First-principles data

With MS1, we obtain for La2H2Te2SeS (space group Pm) a mh* (harmonic average over directions) of 0.718 m₀.